Simulation summary

wurtzite ZnTe (P63mc) | DFT (PBEsol) | formation enthalpy -0.40 eV atom⁻¹; vs observed: ZnTe (F-43m): formation enthalpy = -30 kcal/mol (298 K)
TiZr3HfN5 (Imm2) | RPBE | formation enthalpy -1.74 eV atom⁻¹
NiAuLi2O4 (I-4m2) | DFT (PBE) | formation enthalpy -0.92 eV atom⁻¹
InAl5Y2N8 (R-3m) | PW91 | formation enthalpy -1.17 eV atom⁻¹
Y7LaO8H8 (P4mm) | MACE-MPA-0 (machine-learned potential) | formation enthalpy -2.38 eV atom⁻¹
V2Ti2GeSi7 (C2) | SevenNet-0 (machine-learned potential) | formation enthalpy -0.50 eV atom⁻¹
rhombohedral perovskite AlBiO3 | MACE-MPA-0 (machine-learned potential) | formation enthalpy -2.23 eV atom⁻¹
TiGePTe2 (R3m) | DFT-LDA | formation enthalpy -0.37 eV atom⁻¹